Simulation summary

Crystal	Space group	Functional	Result
TiPdZnIn	F-43m	r2SCAN	mean Bader basin volume V<sub>Bader</sub> of Ti 11.2 Å^3; mean Bader basin volume V<sub>Bader</sub> of Pd 20.6 Å^3; mean Bader basin volume V<sub>Bader</sub> of Zn 15.7 Å^3; mean Bader basin volume V<sub>Bader</sub> of In 17.9 Å^3
CsRbAt2O6	Pm	r2SCAN with spin–orbit coupling	spin splitting of the valence band 330 meV; valence-band spin-splitting constant 1.8 eV Å; conduction-band spin splitting Δ<sub>c</sub> 640 meV; spin-splitting strength α in the conduction band 3.1 eV Å
Mg<sub>6</sub>InSn<sub>12</sub>	R-3	r2SCAN	volume 25.6 A^3/atom
C8H6Br2O	P212121	r2SCAN with spin–orbit coupling	spin splitting of the valence band 8 meV; valence-band spin-splitting constant 0.05 eV Å; conduction-band spin splitting Δ<sub>c</sub> 0.00 meV